Calculated properties

compound	symmetry	functional	remark	result
hexagonal Mn3Ga	-	r2SCAN	-	μ₀M (noncollinearity allowed) 0.00 T; ΔE = E(FM) − E(lowest order, noncollinear included) 171 meV per magnetic atom
orthorhombic holmium chromite	-	r2SCAN	4f moments left out	μ₀M (noncollinearity allowed) 0.00 T; net moment per magnetic atom from an unconstrained noncollinear calculation 0.00 μ_B
MnNi2	I4_1/amd, No. 141	r2SCAN	-	μ₀M (noncollinearity allowed) 0.90 T; ΔE = E(FM) − E(lowest order, noncollinear included) 5 meV per magnetic atom
Mn3Ir	P6_3/mmc, No. 194	r2SCAN	-	μ₀M (noncollinearity allowed) 0.00 T; ΔE = E(FM) − E(lowest order, noncollinear included) 390 meV per magnetic atom